Computed values

[r²SCAN+rVV10] Nd1 S6 Yb3 (P2₁/m): total magnetization excluding the 4f moments of neodymium = 0.00 μB per formula unit
[r²SCAN+rVV10] Cs3CeNd2S6 (C2/m): total magnetization excluding the 4f moments of neodymium = 1 μB per formula unit, magnetization excluding the Nd 4f moments = 0.031 T
[DFT (r2SCAN)] Cl4 Eu1 Nd3 O4 (Pmm2): total magnetization excluding the 4f moments of neodymium = 6 μB per formula unit, magnetization excluding the Nd 4f moments = 0.32 T
[r²SCAN+rVV10] Nd1 Se3 Yb1 (Cmcm): total magnetization excluding the 4f moments of neodymium = 0.00 μB per formula unit
[DFT (r2SCAN)] F8 Gd1 Li2 Nd1 (I4̄): total magnetization excluding the 4f moments of neodymium = 7 μB per formula unit, magnetization excluding the Nd 4f moments = 0.53 T